First-principles data

We ran DFT-r2SCAN on O on As's site with added H near the interface of Al2O3 on As-terminated In0.5Ga0.5As(001) (4.4 Å deep in In0.5Ga0.5As, interface 1, top As-terminated In0.5Ga0.5As(001)/Al2O3 interface) (remark: one site in one model; a metastable level in HSE06; its depth differs with its charge; the same calculation in HSE06 missed its lab check) and found that its ε(+2/+1) − E_VBM, In0.5Ga0.5As is 0.03 eV.